[r2SCAN+rVV10] amorphous WO3 with an OH density of 4.1 nm⁻², as a model of native W oxide, reaction O-H* + MoO2Cl2 → O-MoO2Cl* + HCl at a full inhibitor layer of 3-hexyne (bound by hexyne + H* → C6H11*; 2.7 per nm²), surface cell area 1.46 nm² (remark: not checked against measurements; from a constrained structure, not a true saddle; one patch of a glass that a learned potential made): ΔE‡ relative to the separated reactants = 1.01 eV, E_a from the adsorbed state = 1.52 eV, inhibitor-induced shift in transition-state energy (inhibited minus uninhibited surface, each at its best site) = 1.30 eV
[transition-state theory on optB88-vdW//r2SCAN+rVV10] amorphous Ta2O5 with 4.7 OH per nm² after the reaction O-H* + Mo(PhEt)2 → O-Mo(PhEt)(PhEt·H)*, reaction Mo(PhEt)(PhEt·H)* + H2 → MoH(PhEt)* + PhEt·H2, 1.27 nm² supercell, gas pressure 10 Pa (remark: not checked against measurements; a lower path may exist; a structure isn't fully relaxed; includes a rearrangement of the surface; one patch of a glass that a learned potential made; the precursor's own reaction is doubtful; the reference surface isn't in its lowest form; the saddle may be that of another motion; the slab has a lower form; the surface rearranged as it relaxed): log₁₀ of the net reaction rate per surface site (s⁻¹) at 150 °C, side reactions ignored = -4.4, log₁₀ of the net reaction rate per surface site (s⁻¹) at 250 °C, side reactions ignored = -2.6, log₁₀ of the net reaction rate per surface site (s⁻¹) at 350 °C, side reactions ignored = -1.3, log₁₀ of the net reaction rate per surface site (s⁻¹) at 450 °C, side reactions ignored = -0.4
[ωB97M-V//r2SCAN+rVV10] OH-terminated amorphous Al2O3 (7.2 OH nm⁻²), reaction O-H* + MoO2(acac)2 → O-MoO2(acac)* + Hacac (MoO2(acac)2 = bis(acetylacetonato)dioxomolybdenum) at a full inhibitor layer of acetic acid (bound by AcOH + OH* → C2H3O2* + H2O; 5.4 per nm²), surface cell area 1.11 nm² (remark: not checked against measurements; one patch of a glass that a learned potential made; the inhibitors move aside, over an unknown barrier; the reference layer relaxed to a lower form; the slab has a lower form): ΔE‡ relative to the separated reactants = 1.65 eV, adsorbed-product state energy with respect to the isolated reactants = 0.88 eV, reaction energy from the separated reactants to the separated products = 0.49 eV
[transition-state theory on rev-vdW-DF2//r2SCAN+rVV10] bare (100) face of TiN, reaction MoCl5 → MoCl4* + Cl* at a full inhibitor layer of butanoic acid (bound by nPrCOOH → C4H7O2* + ½ H2; 5.6 per nm²), 1.78 nm² supercell, gas pressure 10 Pa (remark: not checked against measurements; a product has no bond to the surface, and might desorb; an unconfirmed saddle; each molecule is taken to wait as the bound ion; with estimated vibrations): log10 of the rate constant of the reverse reaction in s⁻¹ at 400 °C = 10.5